{"formula": "CaCu2O3", "sg": "Pmmn", "case": "+1% biaxial strain parallel to (001)", "xc": "MGGAC", "density of states N(E) averaged over approximately E_F ± 0.4 eV [states/eV per atom]": 0.287}
{"formula": "PbSi6C3Ge4", "sg": "R3m", "xc": "SCAN", "density of states N(E) averaged over approximately E_F ± 0.4 eV [states/eV per atom]": 0.092}
{"formula": "Pt2S8VZr", "sg": "P3m1", "case": "at p = 0.5 GPa", "xc": "r2SCAN+D3(BJ)", "density of states N(E) averaged over approximately E_F ± 0.4 eV [states/eV per atom]": 0.269, "near-E_F spin polarization [%]": 68.09, "largest local spin magnetic moment μ_spin [μ_B]": 1.398}
{"formula": "AuC4Nb8Sn3", "sg": "Imm2", "xc": "LDA", "density of states N(E) averaged over approximately E_F ± 0.4 eV [states/eV per atom]": 0.508}
{"formula": "Ge5Se7", "sg": "C2/m", "case": "+2% uniaxial strain along [100]", "xc": "PBEsol", "remark": "doubtful", "density of states N(E) averaged over approximately E_F ± 0.4 eV [states/eV per atom]": 0.358}
{"formula": "NiPd2", "sg": "I4/mmm", "case": "spins antiparallel between neighbouring (110) planes", "xc": "PBEsol", "density of states N(E) averaged over approximately E_F ± 0.4 eV [states/eV per atom]": 1.777, "largest local spin magnetic moment μ_spin [μ_B]": 0.692, "energy with respect to the ferromagnetically initialized state [meV per Ni atom]": 63.02}
{"formula": "Hf2NbO8Ti", "sg": "Cm", "xc": "revTPSS", "remark": "doubtful: the average over energy may be far from the value at the Fermi level itself, and can even change the other way", "density of states N(E) averaged over approximately E_F ± 0.4 eV [states/eV per atom]": 0.555}
{"formula": "Sc8HfP6", "sg": "R-3", "case": "at 1.5 GPa", "xc": "r2SCAN+D3(BJ)-ATM", "density of states N(E) averaged over approximately E_F ± 0.4 eV [states/eV per atom]": 0.435}
{"formula": "Li7Nb12N24", "sg": "P-1", "case": "on the lattice of Li7Nb12O24", "xc": "LDA", "density of states N(E) averaged over approximately E_F ± 0.4 eV [states/eV per atom]": 0.264}
{"formula": "Nb3Mo13", "sg": "Amm2", "xc": "GAM", "density of states N(E) averaged over approximately E_F ± 0.4 eV [states/eV per atom]": 0.547}
{"formula": "4Hb-S2Ta", "xc": "r2SCAN+D3(BJ)", "density of states N(E) averaged over approximately E_F ± 0.4 eV [states/eV per atom]": 0.505}
{"formula": "GaHf3MnSb2Zr2", "sg": "Amm2", "case": "spins antiparallel between neighbouring (001) planes", "xc": "r2SCAN", "density of states N(E) averaged over approximately E_F ± 0.4 eV [states/eV per atom]": 0.470, "largest local spin magnetic moment μ_spin [μ_B]": 4.185, "energy relative to the FM-initialized state [meV per Mn atom]": -9.77}
{"formula": "FeHfInRh", "sg": "P4/nmm", "xc": "SOGGA", "density of states N(E) averaged over approximately E_F ± 0.4 eV [states/eV per atom]": 0.417}
{"formula": "BaCa2Sn4SrZn4", "sg": "C2/m", "xc": "PBEsol", "remark": "doubtful", "density of states N(E) averaged over approximately E_F ± 0.4 eV [states/eV per atom]": 0.268}
{"formula": "MnNb2Se4", "sg": "C2/m", "case": "spins antiparallel between neighbouring (110) planes", "xc": "HLE17", "density of states N(E) averaged over approximately E_F ± 0.4 eV [states/eV per atom]": 0.388, "largest local spin magnetic moment μ_spin [μ_B]": 4.312}
{"formula": "CuRuTa2", "sg": "P4/mmm", "xc": "vdW-DF-cx", "density of states N(E) averaged over approximately E_F ± 0.4 eV [states/eV per atom]": 0.886}